Calculated properties

According to MACE-MPA-0 (machine-learned potential), CrPt5P (chromium platinum phosphide) (P4/mmm) has an arithmetic mean of the Voigt and Reuss shear moduli of 69.59 GPa, a Young's modulus E in the Hill approximation of 188.8 GPa, a c11 of 296.2 GPa, a c12 of 203.1 GPa, a c13 of 153.7 GPa and a c33 of 365.4 GPa.

At the rSCAN level, AlAs2Ga2P (Imm2) shows a hole effective mass mh* harmonically averaged over directions of 0.204 m0.

At the DFT (r2SCAN) level, Ti6GaN (R-3) shows a volume per atom of 15.2 A^3/atom.

At the DFT (r2SCAN) level, Yb3InC (ytterbium indium carbide) (Pm-3m) (ε = -1.5% along [111], all other strain components zero) shows a DOS near EF (about ±0.2 eV) of 1.379 states/eV per atom, an energy relative to the unstrained structure of 1.361 meV atom⁻¹ and a uniaxial tensile stress (negative in compression) of -1.128 GPa.

At the DFT (r2SCAN) level, TiPdCuIn (F-43m) shows an a of 6.318 Å, a density of 8.763 g/cm³ and an average nearest-neighbour interatomic distance of 2.736 Å.

According to CHGNet 0.3.0 (machine-learned potential), TaNb6WC4 (P3m1) (+1% biaxial strain in the (0001) plane) has a volume per atom of 14.1 A^3/atom.

At the EAM (force field) level, Pt5Ni3 (R-3m) (remark: without LO-TO splitting) shows a highest-frequency Γ mode without LO–TO splitting of 228 cm⁻¹.

At the BEEF-vdW level, intermetallic La2Mn3ZnSn4 (P-4m2) (remark: not the ground state; doubtful: it includes the strain energy of another functional's geometry) shows a formation energy from the elements of -0.25 eV per atom.

According to DFT (PBEsol), Ge3Pt2Se5 (R-3m) (under 6 GPa) has a volume per atom of 18.3 A^3/atom.

At the r2SCAN+SOC level, CdWN2 (cadmium tungsten nitride) (P63/mmc) (at the lattice parameters of ZnWN2) shows a conduction-band effective mass of 0.59 m0.

According to SCAN, Tl4CdHgSi2Se8 (P-42m) has an absorption edge at α = 10 μm⁻¹ of 2.128 eV, a R(589 nm) of 32.44 %, a real refractive index (589 nm) of 3.591, a real refractive index (193 nm) of 1.672 and an extinction coefficient κ (λ = 193 nm) of 1.946.

According to DFT (r2SCAN), In6AlSb7 (R3) has a density of 5.430 g/cm³, an average nearest-neighbour interatomic distance of 2.777 Å, an a of 12.15 Å, a unit-cell edge length c of 11.25 Å and an average Al-site bond length (4 nearest neighbors) of 2.687 Å.

At the DFT (PBEsol) level, AsBa4O6 (R-3c) shows an incompressibility of 78 GPa.

According to PET-OMat-S (machine-learned potential), Ta3WS6 (R3) has an incompressibility of 129 GPa.

According to MACE-MPA-0 (machine-learned potential), WInO4 (tungsten indium oxide) (Cmmm) (ε_[010] = -1%, uniaxial) (remark: doubtful: it relaxed to a cell whose proportions differ from the given one's by over 8%) has an energy relative to the unstrained structure of 0.914 meV atom⁻¹ and a uniaxial tensile stress (negative in compression) of -2.335 GPa.

At the DFT (PBEsol) level, AsC2Nb4Zn (P-6m2) ((0001) biaxial strain, ε = -0.75%) shows a volume per atom of 14.0 A^3/atom.